[HSE06] (101)-oriented chalcopyrite MgSnAs2 surface [I-42d], outermost layer half a layer of As, subsurface Mg, As and Sn, from the bulk band edges: electron affinity = 3.6 eV
[HSE06] (110)-oriented pyrite-type ZnS2 surface, outermost layer S, subsurface Zn2S2, from the bulk band edges: electron affinity = 3.4 eV
[r2SCAN] (110)-oriented AlZrSbO6 surface [P42nm], outermost layer 2 O, subsurface O, from the bulk band edges: electron affinity = 4.7 eV
[r2SCAN] (101)-oriented MgNi2O4 surface [I41/a], outermost layer half a layer of Ni, subsurface Mg, from the bulk band edges: electron affinity = 3.5 eV
[r2SCAN+rVV10] (20-1)-oriented As5Te7I surface [Cm], outermost layer Te, subsurface Te and As, from the bulk band edges: electron affinity = 4.3 eV
[r2SCAN+rVV10] (101)-oriented ordered CuGa0.5Al0.5Te2 surface [I-4], outermost layer Cu, subsurface Te, Cu, Te and Al, from the bulk band edges: electron affinity = 3.9 eV
[HSE06] (001)-oriented C6H3B3F9K3 surface [P-1], outermost layer F, subsurface F and B, from the bulk band edges: electron affinity = 1.6 eV
[r2SCAN] Ca2P2S6 [P21/c], (011) surface, ending in CaS over 4 S, from the bulk band edges: electron affinity = 2.6 eV
[r2SCAN] (001)-oriented CaB2O4-I surface, outermost layer O, subsurface B, from the bulk band edges: electron affinity = 0.5 eV
[HSE06] (20-1)-oriented Ba2Cd(BO3)2 surface [C2/m], outermost layer O, subsurface B, from the bulk band edges: electron affinity = 2.0 eV
[r2SCAN] (130)-oriented RbOH surface [Cmc21], outermost layer RbH, subsurface O, from the bulk band edges: electron affinity = -0.8 eV
[r2SCAN+rVV10] (001)-oriented ordered AgGaTe1.5S0.5 surface [C2], outermost layer Te, subsurface Ga, from the bulk band edges: electron affinity = 4.4 eV